At the DFT-LDA level, Sn substituting for Al in YAl2 (space group Fd-3m) (1 in 16) shows a substitution energy of 0.00 eV. At the PBE+D4 level, the (010) surface of alpha-Bi2O3 (space group P21/c) (12.1 Å film) shows an electron affinity of 2.85 eV.